DFT results

amorphous InGaZnO4 of low density (5.24 g/cm³), Zn atom (bonded to 4 O; 2.57 Å from the defect) at interstitial H (charge +1; as a hydroxyl; nearest metals Zn at 2.6 Å, Zn at 2.6 Å, In at 2.8 Å, In at 2.9 Å and Ga at 3.2 Å) by LAK on r2SCAN geometries (remark: such values missed their lab check; a learned potential made the glass) -> quadrupole coupling C_Q of ⁶⁷Zn 18.6 MHz